DFT results

Compound	Space group	Case	Method	Remark	Energy of formation [eV/atom]	expt.
InScGaAlO6	R3	m/n superlattice, m = 2, n = 2	DFT (r2SCAN)	doubtful: it includes the strain energy of another functional's geometry	-2.7	-
IrPd	P4/mmm	m/n superlattice, m = 1, n = 1	DFT (r2SCAN)	-	0.2	-
Ag2InSn	P2/m	m/n superlattice, m = 1, n = 1	DFT (r2SCAN)	-	0.1	-
GaAlSbAs	Cm	2 + 2 superlattice	WC	doubtful: it includes the strain energy of another functional's geometry	-0.2	-
HfZr2MoC2N2	Pm	2 + 2 superlattice	DFT-PBEsol	-	-0.8	-
ZrNbCN	P4mm	m/n superlattice, m = 4, n = 4	DFT-PBE	-	-1.1	-
ZrTiSi2	Pmn2_1	-	DFT (r2SCAN)	doubtful: it includes the strain energy of another functional's geometry	-0.9	-
rhombohedral Ni3Se2	R32	-	DFT-PBE	doubtful: it includes the strain energy of another functional's geometry	-0.2	formation enthalpy = -179.5 kJ/mol (298.15 K, direct reaction calorimetry)
Ba2Bi	I4/mmm	-	DFT-PBEsol	-	-0.8	-
Y4AlInN6	Pmmn	m/n superlattice, m = 2, n = 2	DFT-PBE	-	-1.2	-
FeCoPt	I4mm	-	DFT-PBE	doubtful: it includes the strain energy of another functional's geometry	-0.1	-
PdPtGeSi	Pm	m/n superlattice, m = 1, n = 1	PW91	-	-0.5	-